First-principles data

Crystal & Space group & Theory & Result \\
\hline
KSr2PCl2 & P-3m1 & r²SCAN & calculated E$_{g}$ 1.92 eV \\
CoBe$_{3}$ & #221 & r²SCAN & mean atomic volume 8.3 A^3/atom \\
LaRhSi & #198 & PBE & formation energy per atom -0.96 eV atom⁻¹ \\
Co$_{4}$B$_{3}$P & #11 & r²SCAN & formation energy per atom -0.28 eV atom⁻¹ \\